First-principles data

crystal	functional	remark	energy of the substitutional Rh above the most stable state of Rh there [eV]	energy of the pair of substitutional Rh and a vacancy on Ru sites above the most stable state of Rh there [eV]
Rh migration along the hcp Ru (10-11)[1-210] symmetric tilt GB	RPBE	the same calculation in r2SCAN missed its lab check	0.00	1.75